First-principles data

cubic magnesium oxide (space group Fm3̄m), substitutional barium on the magnesium site (BaMg), neutral charge state by PBEsol (partly with r2SCAN force constants) + T-matrix and Boltzmann transport (remark: the same calculation in r2SCAN missed its lab check) → critical defect concentration for a 10% drop in κ_L at room temperature 1.3e+19 cm⁻³, critical defect concentration for a 50% drop in κ_L at room temperature 1.9e+20 cm⁻³
beta-silicon carbide, substitutional magnesium on the silicon site (MgSi), defect charge -2, carrier-phonon scattering not included by r2SCAN + T-matrix and Boltzmann transport (remark: this method missed its lab check on dopants that give free carriers; the defect's scattering is probably a little low; may not be converged in the phonon mesh) → critical defect concentration for a 10% drop in κ_L at room temperature 1.3e+19 cm⁻³, critical defect concentration for a 50% drop in κ_L at room temperature 3.5e+20 cm⁻³
α-Al2O3 (space group R-3c), Hf on Al's site, neutral, 1 unpaired electron, averaged over directions by HSE06 (partly with r2SCAN force constants) + T-matrix and Boltzmann transport (remark: the same calculation in r2SCAN missed its lab check; leaves out scattering by the defect's spin or reorientation; may not be converged in the phonon mesh; the force constants are rough) → critical defect concentration for a 10% drop in κ_L at room temperature 1.3e+19 cm⁻³, critical defect concentration for a 50% drop in κ_L at room temperature 2.3e+20 cm⁻³
β-silicon nitride (space group P6₃/m), iron interstitial (Feᵢ), isotropic average, +1 charge state, 3 unpaired spins, electron-phonon scattering not included by HSE06 (partly with r2SCAN force constants) + T-matrix and Boltzmann transport (remark: the same calculation in r2SCAN missed its lab check on dopants that give free carriers; the defect's scattering is probably a little low; leaves out scattering by the defect's spin or reorientation; this method makes the pure crystal's conductivity far too high; a defect's relative effect may be much too large) → critical defect concentration for a 10% drop in κ_L at room temperature 1.2e+19 cm⁻³, critical defect concentration for a 50% drop in κ_L at room temperature 3.6e+20 cm⁻³
bixbyite In2O3 (space group Ia-3), Cr on In's site, C2-symmetric In site, charge +1, 2 unpaired electrons, no free-carrier scattering by PBEsol (partly with r2SCAN force constants) + T-matrix and Boltzmann transport (remark: the same calculation in r2SCAN missed its lab check on dopants that give free carriers; the defect's scattering is probably a little low; leaves out scattering by the defect's spin or reorientation) → critical defect concentration for a 10% drop in κ_L at room temperature 1.6e+20 cm⁻³
diamond cubic silicon (space group Fd3̄m), substitutional zinc (ZnSi), defect charge -2, carrier-phonon scattering not included by PBEsol (partly with r2SCAN force constants) + T-matrix and Boltzmann transport (remark: the same calculation in r2SCAN missed its lab check on dopants that give free carriers) → critical defect concentration for a 10% drop in κ_L at room temperature 6.5e+18 cm⁻³, critical defect concentration for a 50% drop in κ_L at room temperature 1.6e+20 cm⁻³
m-hafnium oxide, O vacancy, 4-fold coordinated O site, defect charge +2, isotropic average, scattering by free carriers not included by PBEsol (partly with r2SCAN force constants) + T-matrix and Boltzmann transport (remark: the same calculation in r2SCAN missed its lab check on dopants that give free carriers; the defect's scattering is probably a little low; the host's anharmonic force constants fit less well than usual; a lower structure may have been missed; this charge state may not be the stable one) → critical defect concentration for a 10% drop in κ_L at room temperature 3.6e+19 cm⁻³, critical defect concentration for a 50% drop in κ_L at room temperature 5.8e+20 cm⁻³
cubic diamond (carbon), substitutional titanium (TiC), neutral charge state by r2SCAN + T-matrix and Boltzmann transport (remark: this method missed its lab check) → critical defect concentration for a 10% drop in κ_L at room temperature 1.3e+18 cm⁻³, critical defect concentration for a 50% drop in κ_L at room temperature 1.8e+19 cm⁻³